Calculated properties

1. AgAu (Pm-3m): WC (remark: doubtful: it includes the strain energy of another functional's geometry) ΔHf 0.0 eV/atom [expt.: Ag0.5Au0.5 (alloy, Fm-3m): formation enthalpy -0.95 kcal/mol (solid solution)]